Calculations on tetragonal BiVTeO6 (P-421m) with r²SCAN yield a net magnetic moment μ of 0.00 μB per atom.
With r²SCAN, we obtain for BiGeAsO6 (P312) a shear modulus μ of 83 GPa and a modulus of elasticity in tension of 215 GPa.
With r2SCAN+rVV10, we obtain for tetragonal La8GeSb5 (I-4) an atomic volume of 31.9 Å^3/atom.
With a learned potential, at 300 K with vibrations, on a structure that the potential relaxed and DFT didn't, we obtain for cubic Ti3Co2Zn (Fd-3m) a volume at 300 K from a machine-learned potential including vibrational effects of 14.21 Å^3/atom.
Calculations on tetragonal ZnIn2Te4 (I-4) with DD-r2SCANH with spin-orbit coupling yield an E_g^dir − E_g (DD-r2SCANH) of 0.00 eV.
Calculations on monoclinic Pb2GeTa4O13 (P21) with r²SCAN yield a r2SCAN phonon thermal conductivity κ_ph in the direction of best heat conduction at 300 K of 1.66 W/m-K.
Calculations on tetragonal CuAuB2Se4 (I-4) with HSE yield a calculated bandgap energy of 2.38 eV.
With a fit to the RPA's screening (on r2SCAN's bands), we obtain for orthorhombic Mg2ZnO3 (Immm) an inverse screening length of 1.47 Å⁻¹.